First-principles data

We ran an independent-particle absorption spectrum (r²SCAN, shifted to HSE06's gap) on Zr3Ba4TeO12 in Im-3m and found that its computed absorption onset offset E_onset − E_g is 0.45 eV, its double refraction for 589 nm light is 0.000 and its index of refraction at 589 nm is 2.25.

When orthorhombic perovskite bismuth indate in Pna21 (gap: HSE06, wavelength: 589, thickness: 500) is calculated with an independent-particle absorption spectrum (r²SCAN, shifted to HSE06's gap), the computed absorption onset offset E_onset − E_g is 0.14 eV, the index of refraction at 589 nm is 2.34 and the double refraction for 589 nm light is 0.074.

When Ga2Te3 (gallium sesquitelluride) in Imm2 is calculated with an independent-particle absorption spectrum (r²SCAN+rVV10, shifted to HSE06's gap), the computed absorption onset offset E_onset − E_g is 0.34 eV, the double refraction for 589 nm light is 0.576 and the index of refraction at 589 nm is 3.53.

When Ir4In3Sb3Te6 in R3 (gap: HSE06, wavelength: 589, thickness: 500) is calculated with an independent-particle absorption spectrum (r²SCAN, shifted to HSE06's gap), the computed absorption onset offset E_onset − E_g is 0.05 eV, the index of refraction at 589 nm is 4.70 and the double refraction for 589 nm light is 0.126.